Task: estimate the r²SCAN result for F bound to the Mo vacancy in orthorhombic molybdenum mononitride (MoN) (Pnma, no. 62) (F next to 2 Mo and 3 N, host N displaced off the lattice sites).
Answer: nearest F–Mo separation 2.07 Å, nearest F–N separation 2.18 Å, off-center displacement of F from the vacancy at the nearest ideal Mo site 0.94 Å and separation between the fluorine atom and the closest vacant nitrogen lattice site 1.5 Å